First-principles data

Calculations on the first transition state in the aqueous cleavage of the Ga-N bond of Ga(OH)2(H2O)-NH2 (a cluster model of GaN) by HCl (3 further explicit waters, etchant at 1 mol/L, its parts already together, a path on which the metal first binds the new group; at this point: Ga-Cl forms) with ωB97M-V/SMD//B3LYP-D4 yield a Ga-N WBO (bond to leaving group) of 0.46, an IAO atomic charge at the Ga centre of 1.30 e, an intrinsic atomic orbital (IAO) charge of the departing nitrogen of -0.78 e and a Wiberg index for the partially formed Ga-Cl bond of 0.26.
With ωB97M-V/SMD//B3LYP-D4, we obtain for the first transition state in the aqueous cleavage of the Ga-N bond of [Ga(OH)3-NH2]⁻ (a cluster model of GaN in an alkali) by HF with H3O⁺ (3 further explicit waters, etchant at 1 mol/L, its parts already together, a path on which the metal first binds the new group; at this point: Ga-F forms) a Ga-N WBO (bond to leaving group) of 0.46, an IAO atomic charge at the Ga centre of 1.35 e, an intrinsic atomic orbital (IAO) charge of the departing nitrogen of -0.78 e and a Wiberg index for the partially formed Ga-F bond of 0.12.
Calculations on the aqueous Ga–N cleavage intermediate of Ga(OH)2(H2O)-NHGa(OH)2(H2O) (cluster model for GaN) with NH3 as the attacking reagent (3 further explicit waters, etchant at 1 mol/L, a path on which the metal first binds the new group; at this point: with the bond whole and a new group other than water on the metal) with ωB97M-V/SMD//B3LYP-D4 yield a Ga-N WBO (bond to leaving group) of 0.57, an IAO atomic charge at the Ga centre of 1.37 e and an intrinsic atomic orbital (IAO) charge of the departing nitrogen of -0.95 e.
With ωB97M-V/SMD//B3LYP-D4, we obtain for the transition state in the aqueous cleavage of the Ga-N bond of Ga(OH)2(H2O)-NH2 (a cluster model of GaN) by water (3 further explicit waters, in pure water, hydrolysis; at this point: Ga-N breaks) a Ga-N WBO (bond to leaving group) of 0.10, an IAO atomic charge at the Ga centre of 1.35 e and an intrinsic atomic orbital (IAO) charge of the departing nitrogen of -0.84 e.
With ωB97M-V/SMD//B3LYP-D4, we obtain for transition state 2 of the aqueous-phase GaCl2(H2O)-NH2 + HF reaction (Ga–N scission, cluster model of GaN) (3 further explicit waters, etchant at 1 mol/L, a path on which the metal first binds the new group; at this point: Ga-N breaks and H transfer) a Ga-N WBO (bond to leaving group) of 0.12, an IAO atomic charge at the Ga centre of 1.07 e and an intrinsic atomic orbital (IAO) charge of the departing nitrogen of -0.84 e.
Calculations on the second intermediate in the aqueous cleavage of the Ga-N bond of Ga(OH)2(H2O)-NHGa(OH)2(H2O) (a cluster model of GaN) by two HF (3 further explicit waters, etchant at 1 mol/L, its parts already together, a path on which the metal first binds the new group; at this point: with the bond whole and a new group other than water on the metal) with ωB97M-V/SMD//B3LYP-D4 yield a Ga-N WBO (bond to leaving group) of 0.47, an IAO atomic charge at the Ga centre of 1.33 e and an intrinsic atomic orbital (IAO) charge of the departing nitrogen of -0.95 e.
With ωB97M-V/SMD//B3LYP-D4, we obtain for the first transition state in the aqueous cleavage of the Ga-N bond of Ga(OH)2(H2O)-NHGa(OH)2(H2O) (a cluster model of GaN) by NH2OH (by its O) (3 further explicit waters, etchant at 1 mol/L, a path on which the metal first binds the new group; at this point: Ga-O forms) a Ga-N WBO (bond to leaving group) of 0.51, an IAO atomic charge at the Ga centre of 1.31 e, an intrinsic atomic orbital (IAO) charge of the departing nitrogen of -0.95 e and a Wiberg index for the partially formed Ga-O bond of 0.13.